Computed values

Task: estimate the HSE06 ΔSCF on r2SCAN+rVV10 geometries result for a surface Ga atom (bonded to 3 As, and to S of the adsorbate; 0.6 Å below the adsorbate-free surface's top heavy atom) beside intact adsorbed EtSH on bare (110) face of In$_{0.5}$Ga$_{0.5}$As (adsorption density 0.69 nm⁻²) (remark: its lab check passed, but had no case like this; the alloy is an ordered stand-in).
Answer: Ga 2p3/2 binding energy shift relative to the substrate peak 0.08 eV

Task: estimate the PBEsol ΔSCF on r2SCAN+rVV10 geometries result for a surface Ga atom (bonded to 3 O, and to Cl of the adsorbate; 0.1 Å below the adsorbate-free surface's top heavy atom; one of 4 alike) beside reacted Si2Cl6 (split into Cl4Si2 (on O) and 2 × Cl (on Ga)) on β-Ga$_{2}$O$_{3}$ (010) surface without adsorbates (adsorption density 0.73 nm⁻²) (remark: its lab check passed, but had no case like this; the surface is metastable, as it has a lower form; other products may be lower).
Answer: Ga 2p3/2 binding energy shift relative to the substrate peak 0.33 eV